Computed values

crystal & space group & case & theory & remark & result \\
\hline
Ir-Zn-Ga compound Ir$_2$ZnGa & Fm$\bar{3}$m & Si incorporated on the Ga sublattice, 1 in 8 & TM & - & N(E) within ~0.4 eV of E$_F$ 0.268 states/eV per atom \\
La$_2$InGaO$_6$ (lanthanum indium gallium oxide) & P2$_1$/c & - & SevenNet-l3i5 (machine-learned potential) & - & compression modulus 150 GPa \\
stannite-type copper zinc germanium sulfide & - & Cr incorporated on the Cu sublattice, 1 in 10 & DD-r2SCANH & - & calculated highest occupied to lowest unoccupied eigenvalue gap 0.954 eV; total spin moment m$_s$ of the cell 5 Bohr magnetons; largest atomic spin magnetic moment 4.112 Bohr magnetons \\
Ca-Ag compound Ca$_3$Ag$_2$ & P4/mbm & - & DFT (PBEsol) & - & compression modulus 36 GPa \\
Hf-Zr-Ti-Al compound HfZr$_3$Ti$_4$Al$_6$ & Imm2 & - & MACE-MPA-0 (machine-learned potential) & - & formation energy -0.3 eV atom⁻¹ \\
Cd$_7$HgS$_6$Te$_2$ & P3m1 & neutral missing S atom (site 2 of 6), 48-atom cell, from the pure elements & DFT (PBEsol) & - & defect formation energy 2.6 eV \\
Ge$_2$Si$_3$ & C2/c & (0 0 1)-oriented surface, 9.3 Å film, hydrogen-capped & DFT-LDA & doubtful: it includes the strain energy of another functional's geometry & excess energy per unit surface area vs. the bulk and free H$_2$ molecules 0.111 J/m^2 \\
Ba3Cu6Si2Ge & C2/m & - & r2SCAN+SOC & doubtful: it includes the strain energy of another functional's geometry & formation energy -0.3 eV atom⁻¹ \\
CaO$_2$ (calcium peroxide) & Pna2$_1$ & (1 0 0)-oriented surface, 14.0 Å film & SCAN & - & electron affinity 1.3 eV \\
PbMgSnSe$_3$ (lead magnesium tin selenide) & C2 & - & r2SCANh & - & calculated VBM–CBM gap 0.9 eV \\
ScF$_3$ (scandium fluoride) & Pm$\bar{3}$m & - & r2SCAN meta-GGA & - & polycrystalline shear modulus in the Voigt-Reuss-Hill approximation 43.65 GPa; Young's modulus E in the Hill approximation 114.1 GPa; Poisson's ratio (Hill) 0.307; longitudinal acoustic velocity (polycrystalline average) 7.812 km/s; isotropic aggregate V$_S$ 4.125 km/s; Debye temperature Θ$_D$ from the average sound velocity 539.3 K \\
Ti2ZnN & P63/mmc & Mo substituting for Zn, 1 in 8 & r2SCAN+rVV10 & - & ΔE$_{sub}$ 1.0 eV \\
NaIO$_3$ (sodium iodate) & Pnma & neutral missing Na atom, 40-atom cell & DFT (PBEsol) & - & total spin moment m$_s$ of the cell 1 Bohr magnetons; largest atomic spin magnetic moment 0.405 Bohr magnetons \\
Mn$_3$B$_2$ (manganese boride) & P4/mbm & (1 0 1)-oriented surface, 3.8 Å film & DFT (PBEsol) & doubtful & net magnetization 0.7 μ_B/atom \\
Sc$_3$Si (scandium silicide) & Pnma & - & HSE06 hybrid DFT & - & calculated VBM–CBM gap 0.0 eV \\
InGa2PSb2 & Cm & - & PET-OMAD-S (machine-learned potential) & without LO-TO splitting & highest-frequency Γ mode without LO–TO splitting 332 cm⁻¹ \\
B2 IrAl & Pm-3m & Li substituting for Ir, 1 in 16 & HSE06 hybrid DFT & - & ΔE$_{sub}$ 1.0 eV \\
Pb8S5Se3 & Cm & - & SevenNet-0 (machine-learned potential) & - & compression modulus 46 GPa \\
UV2O6 & P-31m & Nb substituting for V, 16.7% Nb & DFT (PBEsol) & doubtful & N(E) within ~0.4 eV of E$_F$ 0.676 states/eV per atom; spin polarization P close to the Fermi level 81.99 % \\
Mn-Pd-In compound MnPd$_6$In & P4/mmm & Pb incorporated on the In sublattice, 1 in 4 & HSE06 hybrid DFT & - & N(E) within ~0.4 eV of E$_F$ 0.452 states/eV per atom; spin polarization P close to the Fermi level -28.64 %; total spin moment m$_s$ of the cell 20.89 Bohr magnetons; largest atomic spin magnetic moment 4.467 Bohr magnetons \\
ScOI (scandium oxyiodide) & - & freestanding sheet & vdW-DF-cx & - & electron affinity 3.9 eV \\
BiSBr (bismuth sulfobromide) & P2$_1$/m & neutral missing S atom, 24-atom cell & r2SCAN+D3(BJ) & - & mean radial shift ⟨Δr⟩ of the defect's first neighbours (negative if inward) -0.185 Å; greatest distance moved by any host atom 0.341 Å \\
HfSnS$_4$ (hafnium tin sulfide) & C2/c & freestanding sheet, 1 layer & HSE06+D3 & - & mean nearest-neighbour (NN) spacing 2.518 Å; z$_{max}$ − z$_{min}$ of the atomic positions 2.914 Å; a 6.289 Å; lattice constant b 7.324 Å \\
Cd$_4$Hg$_3$Se$_2$Te$_5$ & P1 & neutral missing Te atom (site 5 of 5), 28-atom cell, from the pure elements & HSE06 hybrid DFT & doubtful: it includes the strain energy of another functional's geometry & defect formation energy 1.6 eV \\
Y-Pd-Zn-Al compound Y$_4$PdZn$_2$Al & - & slab cut parallel to the (10$\bar{1}$0) plane, about 7 Å thick ({211} on the underlying cubic axes), with In for the outermost Al & HSE06 hybrid DFT & - & N(E) within ~0.2 eV of E$_F$ 0.659 states/eV per atom \\
Mo2TiWS8 & Pmm2 & neutral S vacancy (next to 2 Mo and 1 W), supercell of 24 atoms & OFR2 & - & N(E) within ~0.4 eV of E$_F$ 0.369 states/eV per atom \\
chalcopyrite-type zinc tin antimonide & - & Si incorporated on the Zn sublattice, 1 in 8 & HSE06 hybrid DFT & doubtful: the moment doesn't fit the electron count, so bands are partly filled on this k-mesh & calculated highest occupied to lowest unoccupied eigenvalue gap 0.000 eV; total spin moment m$_s$ of the cell 0.500 Bohr magnetons; largest atomic spin magnetic moment 0.040 Bohr magnetons \\
BaCuBiTe$_3$ (barium copper bismuth telluride) & P2$_1$/m & (0 1 0)-oriented surface, 13.2 Å film & PET-OMat-S+D3(BJ) (machine-learned potential) & - & surface energy σ 0.5 J/m^2 \\
Zr$_6$C$_5$O & C2/m & neutral missing Zr atom (site 1 of 2), 36-atom cell & HSE06 hybrid DFT & - & N(E) within ~0.4 eV of E$_F$ 0.125 states/eV per atom \\
TaWMo$_2$C$_4$ (tantalum tungsten molybdenum carbide) & P3m1 & neutral missing Mo atom (site 2 of 2), 32-atom cell, from the pure elements & PET-OMat-S (machine-learned potential) & - & defect formation energy 6.5 eV \\
InAt$_3$ & C2/m & freestanding sheet, 1 layer & MS-B86bl & - & electron affinity 4.1 eV \\
HfTiMn4 & F-43m & - & N12 & - & N(E) within ~0.4 eV of E$_F$ 1.234 states/eV per atom; spin polarization P close to the Fermi level 21.40 %; largest atomic spin magnetic moment 0.843 Bohr magnetons \\